Crystal; Space group; Case; Method; Result
CaMgCuO3; #44; at 12 gigapascals; RPBE+D3; density of states within about 0.2 eV of the Fermi level 0.115 states/eV per atom
TaVMoO8; #8; at 7.5 gigapascals; DFT-r2SCAN; volume 12.8 Å³ per atom